Computed values

hafnium(IV) sulfide (No. 14) by DFT-HSE06 → calculated band gap 1.69 eV; vs lab value: HfS2 (P-3m1): band gap 1.96 eV